## Zr4Rh5Sn4 [P-43m]
r2SCAN results
largest atomic moment: 0.38 μB
magnetisation: 0.04 T
size of the spin polarisation at Fermi level: 9 %
lead of parallel spins over the best other order: 6 meV per magnetic atom

## ScMgIn [I4mm]
PBEsol results
remark: the magnetic order is undecided
largest atomic moment: 0.30 μB
magnetisation: 0.00 T
size of the spin polarisation at Fermi level: 0.0 %
lead of parallel spins over the best other order: -2 meV per magnetic atom

## CoNbCl6 [Fdd2]
PBE results
largest atomic moment: 1.95 μB
magnetisation: 0.11 T
lead of parallel spins over the best other order: 0.3 meV per magnetic atom

## KNiO3 [P6_3/mmc]
r²SCAN+U results
remark: the magnetic order is undecided
largest atomic moment: 0.29 μB
magnetisation: 0.17 T
size of the spin polarisation at Fermi level: 100 %
lead of parallel spins over the best other order: 0.0 meV per magnetic atom